First-principles data

At the phonons alone in r2SCAN, at 300 K level, ZnCuPd2 in Fm-3m shows a r2SCAN electron mean free path at 300 K of 60.4 nm.
According to r²SCAN, alpha-VNaO3 has an optical permittivity ε_opt of 3.17, a lowest Γ-point optical vibrational wavenumber of 61 1/cm and a maximum zone-center phonon frequency with LO-TO splitting of 1027 1/cm.
At the r2SCAN+rVV10 level, Mo3C2 in Immm shows a computed Eg of 0.00 eV. When Mo3C2 (phase not stated) is measured, the band gap is 0 eV (metallic, no gap).
According to r²SCAN, RbBa2SbS5 in I4/mcm has a total magnetic moment per atom of 0.00 μB/atom.
According to r²SCAN, Cu2CdTiTe4 in P-42m has a static dielectric constant of 8.9.
According to r2SCAN+rVV10 with independent particles and HSE06's gap, at 589 nm, Ta2Li8O5F4 in P2/m has a Δn at 589 nm (for hν < direct Eg) of 0.639 and a refractive index n at 589 nm (below the direct band gap) of 2.23.
At the Boltzmann equation in PET-MAD, on a structure that the potential relaxed and DFT didn't level, HgLa2S2Br4 in C2/m (temperature: 300) shows an off-diagonal share of the lattice thermal conductivity at 300 K in an MLIP-based BTE calculation of 6 %, a 4ph share of the total scattering rate of heat-carrying phonons at 300 K (phonon BTE with an ML potential) of 9 % and a phonon mean free path at which the normalized cumulative κL reaches 0.5 (BTE with an MLFF, T = 300 K) of 16.9 nm.
According to r2SCAN+rVV10, from the optical spectrum, CsPt4Si4 in I4/m has a plasma frequency ωp of the free electrons of 2.94 eV.
At the r²SCAN level, CuYS2 in Pnma shows an optical permittivity ε_opt of 7.18.
At the r²SCAN level, olivine-type Al2MgS4 shows a theoretical density of 2.55 g/cc, an E_compound − E_competing phases of -31 meV atom⁻¹ and a cohesive energy Ec of 4.36 eV/atom.
At the r²SCAN level, CeLiB in P-62m shows a theoretical density of 5.41 g/cc, an E_compound − E_competing phases of 361 meV atom⁻¹, a cohesive energy Ec of 3.83 eV/atom and an electronic DOS g(EF) of 0.60 per eV per atom.
According to r²SCAN, W4Rb2O13 in Cmm2 (remark: without LO-TO splitting) has a highest Γ-point phonon frequency of 988 1/cm.